DFT results

* monoclinic ZrO₂, chlorine–fluorine complex (ClO–FO), charge +1, spin 1/2, on the O site with 3 Zr at a mean 2.09 Å and the O site with 3 Zr at a mean 2.09 Å, about C1 symmetry, nucleus: Zr with 7 O at 2.05 to 2.26 Å, 3.23 Å from the atom with the most spin: DD-PBE0 on HSE06 geometries (remark: not checked against measurements) quadrupole interaction constant eQV_zz/h for zirconium-91 -31.6 MHz